First-principles data

orthorhombic Hf₃CuC (Cmcm, No. 63); GGA-PBEsol; lowest zone-center optical phonon frequency (negative if imaginary) 71.34 cm-1
tetragonal YRhBi₂ (P4/nmm, No. 129); GGA-PBEsol; lowest zone-center optical phonon frequency (negative if imaginary) 41.28 cm-1
orthorhombic SrMgZn₂F₈ (Cmmm, No. 65); PET-MAD-S 1.6 (machine-learned potential); lowest zone-center optical phonon frequency (negative if imaginary) -45.81 cm-1
IrCo2 (P-6m2); SevenNet-l3i5 (machine-learned potential) (remark: not the ground state); lowest zone-center optical phonon frequency (negative if imaginary) 46.71 cm-1
MgAg2TiSe4 (I-4); MACE-MPA-0 (machine-learned potential); lowest zone-center optical phonon frequency (negative if imaginary) 32.69 cm-1
orthorhombic YMn₂PN (Cmcm, No. 63); PET-OMat-S (machine-learned potential); lowest zone-center optical phonon frequency (negative if imaginary) 143.5 cm-1
tetragonal HfTiMoCu (P4mm, No. 99); MACE-MPA-0 (machine-learned potential); lowest zone-center optical phonon frequency (negative if imaginary) 83.47 cm-1
Ag2ZnSiS4 (Pmn21); PET-OMat-S (machine-learned potential); lowest zone-center optical phonon frequency (negative if imaginary) 35.35 cm-1
Ti4Nb4Rh (I4/mmm); PET-MAD-S 1.6 (machine-learned potential); lowest zone-center optical phonon frequency (negative if imaginary) 53.15 cm-1
monoclinic Cu₂Ge₃O₈ (C2/m, No. 12); GGA-PBEsol (remark: not the ground state); lowest zone-center optical phonon frequency (negative if imaginary) 144.2 cm-1
Ti2NbMo3 (Amm2); PET-OMat-S (machine-learned potential); lowest zone-center optical phonon frequency (negative if imaginary) 126.7 cm-1
V4In2CN (P-3m1); GGA-PBEsol; lowest zone-center optical phonon frequency (negative if imaginary) 68.96 cm-1